DFT results

r2SCAN+rVV10 gives wurtzite AlN co-doped with Mg (25% of cation sites) and V (12.5% of cation sites) (0 GPa, one Al30Mg12V6N48 quasirandom supercell, spatially uniform +P to −P switching through P6_3/mmc) (remark: not checked against measurements) a polarisation switching barrier of 79.2 meV per formula unit, a ΔE between final and initial polarization states, E_final − E_initial, with dopants kept on their original sites of -1.1 meV per formula unit and a half the switched polarization along c of 127.9 μC/cm².

DFT-r2SCAN predicts that polar orthorhombic ZrO2 (space group 29) with a cation-site Sn fraction of 6.25% (film orientation (111), biaxial strain -2%, one Zr30Sn2O64 SQS, switching path: uniform, polar ↔ spacer layer swap) (remark: not checked against measurements) has a polarisation switching barrier of 29.8 meV per formula unit, a ΔE between final and initial polarization states, E_final − E_initial, with dopants kept on their original sites of 0.0 meV per formula unit and a half the switched polarization along c of 55.1 μC/cm².

r2SCAN+rVV10 gives Y-doped polar orthorhombic Hf0.25Zr0.75O2 (Pca2₁) with Y on 6.25% of cation sites and charge-compensating vacancies on 1.56% of O sites (fully relaxed, one Zr23Hf7Y2O63 SQS, uniform switching through the tetragonal P4_2/nmc structure) (remark: not checked against measurements) a polarisation switching barrier of 36.4 meV per formula unit, a ΔE between final and initial polarization states, E_final − E_initial, with dopants kept on their original sites of 14.7 meV per formula unit and a half the switched polarization along c of 48.4 μC/cm².

DFT-PBEsol gives polar orthorhombic (Pca21) HfO2 with Al on 6.25% of the cation sites and Nb on 6.25% of the cation sites ((001) film at 0% biaxial strain, one quasi-random Hf28Al2Nb2O64 cell, lowest unconstrained path found for polarization reversal in 32 formula units) (remark: not checked against measurements) a polarisation switching barrier of 41.2 meV per formula unit.

r2SCAN+rVV10 gives Ga-doped polar orthorhombic ZrO2 (Pca2₁) with Ga on 6.25% of cation sites and charge-compensating vacancies on 1.56% of O sites ((001)-oriented film at -3% epitaxial strain, biaxial, one Zr30Ga2O63 special quasirandom structure, uniform switching through the Pbcm phase, oxygen ions passing through the cation planes) (remark: not checked against measurements) a polarisation switching barrier of 88.3 meV per formula unit, a ΔE between final and initial polarization states, E_final − E_initial, with dopants kept on their original sites of 13.3 meV per formula unit and a half the switched polarization along c of 69.3 μC/cm².

r2SCAN+rVV10 predicts that Ge/Ce co-substituted Pca2₁ Hf0.5Zr0.5O2 (Ge on 6.25% of cation sites, Ce on 6.25% of cation sites) (stress-free, one SQS (Hf14Zr14Ge2Ce2O64), homogeneous switching, polar layers become spacers and spacers become polar) (remark: not checked against measurements; the band's highest image may be no saddle; another path to the same state is lower) has a polarisation switching barrier of 53.0 meV per formula unit.

DFT-r2SCAN gives polar orthorhombic (Pca21) HfO2 with Al on 6.25% of the cation sites and V on 6.25% of the cation sites (stress-free, one quasi-random Hf28Al2V2O64 cell, lowest unconstrained path found for polarization reversal in 32 formula units) (remark: not checked against measurements; the path passes a structure below both polar states) a polarisation switching barrier of 6.5 meV per formula unit.

DFT (LDA) predicts that wurtzite GaN co-doped with Zn (16.7% of cation sites) and Sn (16.7% of cation sites) (0 GPa, one Ga32Zn8Sn8N48 quasirandom supercell, spatially uniform +P to −P switching through P6_3/mmc) (remark: not checked against measurements) has a polarisation switching barrier of 387.3 meV per formula unit, a ΔE between final and initial polarization states, E_final − E_initial, with dopants kept on their original sites of -2.9 meV per formula unit and a half the switched polarization along c of 131.0 μC/cm².

DFT-r2SCAN predicts that Ca-doped polar orthorhombic Hf0.75Zr0.25O2 (Pca2₁) with Ca on 6.25% of cation sites and charge-compensating vacancies on 3.12% of O sites (σ = 0, Hf23Zr7Ca2O62 SQS (one configuration), lowest path found for P reversal of 32 f.u., no constraint on the path) (remark: not checked against measurements) has a polarisation switching barrier of 30.9 meV per formula unit.

DFT-r2SCAN predicts that wurtzite ZnO with Se on 8.33% of the anion sites (stress-free, Zn48O44Se4 cell, uniform polarization reversal through the layered hexagonal structure) (remark: not checked against measurements) has a polarisation switching barrier of 180.3 meV per formula unit, a ΔE between final and initial polarization states, E_final − E_initial, with dopants kept on their original sites of 0.0 meV per formula unit and a half the switched polarization along c of 81.3 μC/cm².

r2SCAN+rVV10 gives polar orthorhombic (Pca21) ZrO2 ((101) film at -2% biaxial strain, uniform polarization reversal through the tetragonal structure) (remark: not checked against measurements) a polarisation switching barrier of 44.1 meV per formula unit, a half the switched polarization along c of 58.5 μC/cm² and an out-of-plane P_s of 43.0 μC/cm².

DFT-r2SCAN gives Sc/P co-substituted Pca2₁ Hf0.5Zr0.5O2 (Sc on 3.12% of cation sites, P on 3.12% of cation sites) (fully relaxed, one Hf15Zr15ScPO64 SQS, uniform switching through the tetragonal P4_2/nmc structure) (remark: not checked against measurements; the tetragonal structure is distorted) a polarisation switching barrier of 51.7 meV per formula unit, a ΔE between final and initial polarization states, E_final − E_initial, with dopants kept on their original sites of -2.1 meV per formula unit and a half the switched polarization along c of 45.7 μC/cm².

HSE06 on r2SCAN+rVV10 geometries gives wurtzite AlN co-doped with Be (12.5% of cation sites) and Ti (12.5% of cation sites) (σ = 0, Al36Be6Ti6N48 SQS (one configuration), lowest path found for P reversal of 48 f.u., no constraint on the path) (remark: not checked against measurements) a polarisation switching barrier of 64.3 meV per formula unit.

DFT-r2SCAN gives polar orthorhombic (Pca21) Hf0.5Zr0.5O2 with Sr on 3.12% of the cation sites and compensating vacancies on 1.56% of the O sites ((111) film at -1% biaxial strain, one quasi-random Zr16Hf15SrO63 cell, uniform polarization reversal through the tetragonal structure) (remark: not checked against measurements) a polarisation switching barrier of 59.4 meV per formula unit, a ΔE between final and initial polarization states, E_final − E_initial, with dopants kept on their original sites of 34.3 meV per formula unit and a half the switched polarization along c of 49.0 μC/cm².

DFT-PBEsol predicts that wurtzite AlN co-doped with Ca (16.7% of cation sites) and Hf (16.7% of cation sites) ((0001) film, +3% biaxial strain, Al32Ca8Hf8N48 SQS cell, homogeneous polarization switching via the h-BN-like structure) (remark: not checked against measurements) has a polarisation switching barrier of 115.7 meV per formula unit, a ΔE between final and initial polarization states, E_final − E_initial, with dopants kept on their original sites of -17.0 meV per formula unit and a half the switched polarization along c of 92.3 μC/cm².

r2SCAN+rVV10 predicts that polar o-ZrO2 co-doped with cation-site Gd (12.5%) and anion-site F (6.25%) (σ = 0, Zr28Gd4O60F4 SQS (one configuration), lowest path found for P reversal of 32 f.u., no constraint on the path) (remark: not checked against measurements) has a polarisation switching barrier of 41.0 meV per formula unit.

DFT-r2SCAN gives wurtzite GaN co-doped with Mg (8.33% of cation sites) and Zr (8.33% of cation sites) ((0001) film, +2% biaxial strain, one Ga40Mg4Zr4N48 SQS, lowest-barrier unconstrained switching path found, 48 f.u.) (remark: not checked against measurements) a polarisation switching barrier of 89.0 meV per formula unit.

DFT-PBEsol predicts that wurtzite GaN with Zn on 8.33% of the cation sites and Hf on 8.33% of the cation sites ((0001) film at +2% biaxial strain, one quasi-random Ga40Zn4Hf4N48 cell, uniform polarization reversal through the layered hexagonal structure) (remark: not checked against measurements) has a polarisation switching barrier of 341.2 meV per formula unit, a ΔE between final and initial polarization states, E_final − E_initial, with dopants kept on their original sites of -1.1 meV per formula unit and a half the switched polarization along c of 118.8 μC/cm².

HSE06 on r2SCAN+rVV10 geometries predicts that wurtzite GaN with Zn on 8.33% of the cation sites and Si on 8.33% of the cation sites ((0001) film at 0% biaxial strain, one quasi-random Ga40Zn4Si4N48 cell, uniform polarization reversal through the layered hexagonal structure) (remark: not checked against measurements) has a polarisation switching barrier of 558.5 meV per formula unit.

DFT-r2SCAN predicts that polar orthorhombic (Pca21) HfO2 with Y on 6.25% of the cation sites and W on 3.12% of the cation sites (stress-free, one quasi-random Hf29Y2WO64 cell, uniform polarization reversal through the tetragonal structure) (remark: not checked against measurements) has a polarisation switching barrier of 61.8 meV per formula unit, a ΔE between final and initial polarization states, E_final − E_initial, with dopants kept on their original sites of -6.4 meV per formula unit and a half the switched polarization along c of 50.9 μC/cm².

DFT-PBEsol predicts that polar orthorhombic (Pca21) HfO2 with Al on 12.5% of the cation sites and compensating vacancies on 3.12% of the O sites ((111) film at 0% biaxial strain, one quasi-random Hf28Al4O62 cell, uniform polarization reversal with the polar and spacer layers swapping roles) (remark: not checked against measurements; a more distorted form of the stress-free polar phase is lower; another path to the same state is lower) has a polarisation switching barrier of 16.2 meV per formula unit.

DFT (LDA) gives Sr-doped polar orthorhombic HfO2 (Pca2₁) with Sr on 3.12% of cation sites and charge-compensating vacancies on 1.56% of O sites ((001)-oriented film at +2% epitaxial strain, biaxial, one Hf31SrO63 special quasirandom structure, uniform switching through the Pbcm phase, oxygen ions passing through the cation planes) (remark: not checked against measurements) a polarisation switching barrier of 155.0 meV per formula unit, a ΔE between final and initial polarization states, E_final − E_initial, with dopants kept on their original sites of -0.1 meV per formula unit and a half the switched polarization along c of 66.8 μC/cm².

DFT-PBEsol predicts that wurtzite AlN co-doped with Zn (8.33% of cation sites) and Zr (8.33% of cation sites) ((0001) film, -2% biaxial strain, one Al40Zn4Zr4N48 SQS, lowest-barrier unconstrained switching path found, 48 f.u.) (remark: not checked against measurements) has a polarisation switching barrier of 90.6 meV per formula unit.

DFT (LDA) predicts that Ga/P co-substituted Pca2₁ Hf0.5Zr0.5O2 (Ga on 3.12% of cation sites, P on 3.12% of cation sites) (σ = 0, Hf15Zr15GaPO64 SQS (one configuration), homogeneous P reversal through Pbcm, O anions traversing the metal planes) (remark: not checked against measurements) has a polarisation switching barrier of 147.0 meV per formula unit, a ΔE between final and initial polarization states, E_final − E_initial, with dopants kept on their original sites of 2.9 meV per formula unit and a half the switched polarization along c of 76.0 μC/cm².

DFT (LDA) gives Mg-doped polar orthorhombic HfO2 (Pca2₁) with Mg on 3.12% of cation sites and charge-compensating vacancies on 1.56% of O sites ((001) film, +2% biaxial strain, one Hf31MgO63 SQS, lowest-barrier unconstrained switching path found, 32 f.u.) (remark: not checked against measurements; the path passes a structure below both polar states; its saddle is one of uniform reversal) a polarisation switching barrier of 23.7 meV per formula unit.

DFT-PBEsol gives La-doped polar orthorhombic HfO2 (Pca2₁) with La on 12.5% of cation sites, compensating vacancies on 3.12% of O sites, and the dopants filling adjacent cation planes normal to b in turn (no applied stress, Hf28La4O62 supercell, polarity inversion in 32 f.u. via the lowest-energy unconstrained route found) (remark: not checked against measurements) a polarisation switching barrier of 48.4 meV per formula unit.

DFT (LDA) predicts that Y-doped polar orthorhombic HfO2 (Pca2₁) with Y on 6.25% of cation sites and charge-compensating vacancies on 1.56% of O sites ((001)-oriented film at -2% epitaxial strain, biaxial, one Hf30Y2O63 special quasirandom structure, uniform switching through the t-phase) (remark: not checked against measurements) has a polarisation switching barrier of 54.5 meV per formula unit, a ΔE between final and initial polarization states, E_final − E_initial, with dopants kept on their original sites of 19.0 meV per formula unit and a half the switched polarization along c of 56.2 μC/cm².

DFT (LDA) predicts that Sr/W co-substituted Pca2₁ HfO2 (Sr on 3.12% of cation sites, W on 3.12% of cation sites) (fully relaxed, one Hf30SrWO64 SQS, uniform switching through the tetragonal P4_2/nmc structure) (remark: not checked against measurements; probably an upper bound; the tetragonal structure is distorted) has a polarisation switching barrier of 66.4 meV per formula unit.

HSE06 on r2SCAN+rVV10 geometries gives Be-doped polar orthorhombic Hf0.5Zr0.5O2 (Pca2₁) with Be on 3.12% of cation sites and charge-compensating vacancies on 1.56% of O sites ((111)-oriented film at +2% epitaxial strain, biaxial, one Zr16Hf15BeO63 special quasirandom structure, uniform switching through the t-phase) (remark: not checked against measurements) a polarisation switching barrier of 33.8 meV per formula unit.

r2SCAN+rVV10 gives polar o-ZrO2 co-doped with cation-site Al (6.25%) and anion-site Cl (3.12%) (σ = 0, Zr30Al2O62Cl2 SQS (one configuration), homogeneous P reversal through Pbcm, O anions traversing the metal planes) (remark: not checked against measurements) a polarisation switching barrier of 119.6 meV per formula unit, a ΔE between final and initial polarization states, E_final − E_initial, with dopants kept on their original sites of 0.2 meV per formula unit and a half the switched polarization along c of 73.7 μC/cm².

HSE06 on r2SCAN+rVV10 geometries gives polar orthorhombic (Pca21) ZrO2 with Al on 12.5% of the cation sites and compensating vacancies on 3.12% of the O sites, with the dopants clustered on neighbouring sites (stress-free, Zr28Al4O62 cell, uniform polarization reversal with oxygen crossing the cation planes, through Pbcm) (remark: not checked against measurements) a polarisation switching barrier of 164.9 meV per formula unit.

DFT (LDA) predicts that polar orthorhombic (Pca21) Hf0.5Zr0.5O2 with Ca on 6.25% of the cation sites and compensating vacancies on 3.12% of the O sites ((111) film at 0% biaxial strain, one quasi-random Hf15Zr15Ca2O62 cell, uniform polarization reversal with the polar and spacer layers swapping roles) (remark: not checked against measurements) has a polarisation switching barrier of 52.9 meV per formula unit, a ΔE between final and initial polarization states, E_final − E_initial, with dopants kept on their original sites of 47.4 meV per formula unit and a half the switched polarization along c of 47.1 μC/cm².